First-principles data

* α-cristobalite SiO2(101) with 4.9 single silanols per nm², band of the O-H stretch of OH bonded to Hf and Si (one mode per cell) at the reacting site after the step La-O-H* + HfCl4 → La-O-HfCl3* + HCl (earlier: LaCp3 binds at O-H and loses Cp as CpH, then H2O replaces the grafted group's Cp with OH, releasing CpH (twice)), 1.6 nm² cell: r2SCAN+rVV10 (remark: the product may have lower forms) mean bond distance of the stretching bonds 0.972 Å, axial component of the bond's Cartesian interatomic force constant 45.4 eV/Å²